crystal  system  method  remark  result
Ti on Al's site in a stack of amorphous Al2O3 between Ru(0001) electrodes  2.3 Å from the electrode's outer plane at interface 1, at a site bonded to 3 O + 2 Ru, 10.5×10¹³ per cm²  DFT (r2SCAN)  one site in one model; another form of the defect shifts it differently; only its sign was checked against measurements  electron injection barrier shift (positive = EWF increase) -0.15 eV
capacitor stack at 0 V (film: wurtzite ZnO (0001), both electrodes: N-terminated WN (0001))  8 cation planes thick, NiAs-type WN strained to fit the film, abrupt single-domain model, at the interface that the polarization points toward  r²SCAN+rVV10  not checked against measurements; an electrode reconstructed  distance between the film's outermost cation plane and the first electrode plane 1.92 Å; first-layer buckling of the electrode 0.20 Å; electrode Bader charge (half nearest the interface) -3.57 e/nm²; average net charge on the film's outermost oxygen atoms from Bader analysis -1.24 e; largest outward offset of the film's O from its terminal cation layer -0.60 Å